Computed values

Crystal; Symmetry; Theory; ΔHf [eV/atom]
rhombohedral AlCOSc; R-3m; r2SCAN meta-GGA; -1.97